DFT results

Within r2SCAN+rVV10, C2H7N4NaO2 (#62) is found to have a mean Bader charge (Na) of 0.89 e, a mean Bader charge (C) of 0.53 e, a mean Bader charge (O) of -1.27 e, a mean Bader charge (N) of -0.50 e and a mean Bader charge (H) of 0.37 e.
Na2Hg(SO4)2 (C2/c) was studied in r2SCAN, where its mean Bader charge (Na) equals 0.91 e, its mean Bader charge (Hg) equals 1.31 e, its mean Bader charge (S) equals 4.05 e and its mean Bader charge (O) equals -1.40 e.